Task: estimate the r2SCAN result for trigonal Zr$_6$CO (P$\bar{3}$1c, No. 163) (remark: metallic, and in good metals electrons carry most of the heat).
Answer: bulk/shear modulus ratio 2.30, v$_l$ 5.71 km s⁻¹, transverse elastic wave velocity v$_t$ 2.99 km s⁻¹, average sound velocity 3.35 km s⁻¹, Debye temperature 376 K and amorphous limit of the lattice thermal conductivity 0.93 W/m-K